Simulation summary

Q: What does PBEsol+DMFT give for a neutral missing vanadium atom (Va_V) in Ag2AuVS4 in I-42m (32-atom cell)?
A: The largest paramagnetic-state d-shell local moment at long times is 0.092 μ_B and the largest equal-time local magnetic moment of any d shell is 1.770 μ_B.

Task: estimate the DFT (LDA) result for ScSbSe(1 1 0) in P4/nmm (8.0 Å film) (remark: doubtful: it includes the strain energy of another functional's geometry).
Answer: surface formation energy 0.69 J/m2

Q: What does hybrid DFT (HSE06) give for Ti6Ga2C in Fm-3m (remark: doubtful: it includes the strain energy of another functional's geometry)?
A: The E_form is -0.52 eV per atom.

Task: estimate the hybrid DFT (HSE06) result for Ti2Ni in I4/mcm.
Answer: density of electronic states g(E) within roughly 0.4 eV on either side of the Fermi level 0.921 states/eV per atom

Task: estimate the optPBE-vdW result for BaPd2Ga(0 1 0) in Pmmn (13.9 Å film) (remark: doubtful: it includes the strain energy of another functional's geometry).
Answer: surface formation energy 0.98 J/m2

Task: estimate the PBEsol0 result for a neutral O vacancy in scheelite-type ScVO4 in I41/a (24-atom cell).
Answer: calculated electronic gap between occupied and empty levels 3.161 eV, total magnetization of the cell 2 μ_B and largest local magnetic moment (spin contribution) 0.975 μ_B

Task: estimate the DFT-PBEsol result for a neutral missing Au atom (v_Au) (4-fold site) in Ba2MgAu3Zn4 in P-4m2 (30-atom cell).
Answer: mean radial displacement of the defect's first coordination shell (positive outward) 0.122 Å and maximum displacement of a host atom from its unrelaxed position 0.228 Å

Task: estimate the HSEsol result for an Au substitutional on Fe (Au_Fe) in FeB in Cmcm (1 in 12).
Answer: density of electronic states g(E) within roughly 0.4 eV on either side of the Fermi level 0.233 states/eV per atom, spin polarization around the Fermi energy -18.61 %, total magnetization of the cell 30.91 μ_B and largest local magnetic moment (spin contribution) 3.058 μ_B

Q: What does hybrid DFT (HSE06) give for a Sn substitutional on vanadium (Sn_V) in V2Cr3 in I4/mmm (1 in 10)?
A: The density of electronic states g(E) within roughly 0.4 eV on either side of the Fermi level is 0.601 states/eV per atom.

Q: What does hybrid DFT (HSE06) give for In5NP4 in Cm?
A: The calculated electronic gap between occupied and empty levels is 0.080 eV.

Q: What does DFT (r2SCAN) give for a Ba substitutional on Ca (Ba_Ca) in CaMgNi2In4 in Amm2 (1 in 4)?
A: The density of electronic states g(E) within roughly 0.4 eV on either side of the Fermi level is 0.400 states/eV per atom.

Q: What does DFT-PBEsol give for a neutral H interstitial (H_i) in Sr2WAgO6 in C2/m (30-atom cell, from the pure elements)?
A: The formation energy is -1.06 eV.

Q: What does DFT (r2SCAN) give for a Mn substitutional on Mg (Mn_Mg) in MgTi in P4/nmm (1 in 18)?
A: The energy of substitution is 0.17 eV.

Task: estimate the DFT (r2SCAN) result for a neutral Se vacancy (next to 2 Ti and 1 W) in W2TiMoSe8 in Pmm2 (24-atom cell, from the pure elements) (remark: doubtful: it includes the strain energy of another functional's geometry).
Answer: formation energy 1.89 eV

Q: What does AM05 give for Co2ZrSi2 in I4/mmm?
A: The density of electronic states g(E) within roughly 0.4 eV on either side of the Fermi level is 0.596 states/eV per atom.

Task: estimate the WC result for RbKMn2Cl6 in Cmmm.
Answer: largest local magnetic moment (spin contribution) 4.357 μ_B

Task: estimate the PET-OMat-S (machine-learned potential) result for MnFeB2 in Amm2.
Answer: VRH shear modulus G 157.7 GPa, modulus of elasticity (Hill average) 385.8 GPa, ν (Hill average) 0.223, longitudinal sound speed in the polycrystalline material 8.118 km/s, polycrystalline shear wave velocity 4.846 km/s and elastic-constant Debye temperature TD 792.3 K

Task: estimate the hybrid DFT (HSE06) result for HfTa3C2As2 in P3m1.
Answer: density of electronic states g(E) within roughly 0.4 eV on either side of the Fermi level 0.219 states/eV per atom

Task: estimate the DFT-PBEsol result for an Au substitutional on Ni (Au_Ni) (site 4 of 4) in MnFe2Ni3 in P4/mmm (8.33% Au).
Answer: density of electronic states g(E) within roughly 0.4 eV on either side of the Fermi level 1.040 states/eV per atom, spin polarization around the Fermi energy 4.15 %, total magnetization of the cell 35.03 μ_B and largest local magnetic moment (spin contribution) 2.610 μ_B

Q: What does PBEsol+DMFT give for the (001) surface of Co2Ni3Al2 in C2/m (11.2 Å film)?
A: The largest paramagnetic-state d-shell local moment at long times is 1.482 μ_B, the largest equal-time local magnetic moment of any d shell is 1.772 μ_B and the m*/m_band is 3.947.

Task: estimate the DFT-PBEsol result for BaLa2Se3 in P-3m1.
Answer: density of electronic states g(E) within roughly 0.2 eV on either side of the Fermi level 0.451 states/eV per atom, VRH shear modulus G 32.13 GPa, modulus of elasticity (Hill average) 82.31 GPa, elastic stiffness c11 102.7 GPa, elastic stiffness c12 33.28 GPa and elastic stiffness c13 50.01 GPa

Task: estimate the PBEsol+DMFT result for MgWRh2(1 1 0) in P4/mmm (4.0 Å film).
Answer: largest paramagnetic-state d-shell local moment at long times 0.073 μ_B, largest equal-time local magnetic moment of any d shell 1.171 μ_B and m*/m_band 1.079

Q: What does DFT (LDA) give for a neutral missing Sn atom (v_Sn) in Sr2SnSb2 in P4/mbm (30-atom cell, from the pure elements) (remark: doubtful: it includes the strain energy of another functional's geometry)?
A: The formation energy is 0.58 eV.

Q: What does DFT-PBEsol give for a neutral Co vacancy (next to 12 Co) in IrCo4 in I4/mmm (25-atom cell)?
A: The density of electronic states g(E) within roughly 0.4 eV on either side of the Fermi level is 1.344 states/eV per atom, the spin polarization around the Fermi energy is -32.46 %, the total magnetization of the cell is 29.91 μ_B and the largest local magnetic moment (spin contribution) is 1.777 μ_B.

Task: estimate the MACE-MPA-0 (machine-learned potential) result for a Cu substitutional on Ni (Cu_Ni) in UNi4Zn in F-43m (1 in 16).
Answer: energy of substitution 0.42 eV

Q: What does SCAN0 give for Rh substituting for Mg (3-fold site) in Mg3BN3 in P63/mmc (1 in 24)?
A: The calculated electronic gap between occupied and empty levels is 0.000 eV.

Q: What does BEEF-vdW give for ZrNb2Mo2(0 0 1) in Cmcm (4.7 Å film) (remark: doubtful: it includes the strain energy of another functional's geometry)?
A: The surface formation energy is 2.25 J/m2.

Q: What does DFT (LDA) give for CsPSSe2(1 1 0) in Immm (17.0 Å film) (remark: doubtful: it includes the strain energy of another functional's geometry)?
A: The surface formation energy is 0.12 J/m2.

Q: What does hybrid DFT (HSE06) give for a neutral Au self-interstitial (Au_i) in Ca3Au2Zn9 in C2/m (28-atom cell)?
A: The density of electronic states g(E) within roughly 0.4 eV on either side of the Fermi level is 0.291 states/eV per atom.

Q: What does DFT-PBEsol give for Cd2Zn4SSe5 in Cm?
A: The hole eff. mass (directional harmonic avg.) is 0.229 m_0.

Q: What does HSE12 give for a Fe substitutional on Co (Fe_Co) in TiCoSi in P-62m (1 in 9)?
A: The density of electronic states g(E) within roughly 0.4 eV on either side of the Fermi level is 0.292 states/eV per atom.

Q: What does DFT-PBEsol give for Zn6S5Se(1 0 0) in C2 (5.7 Å film)?
A: The surface formation energy is 0.56 J/m2.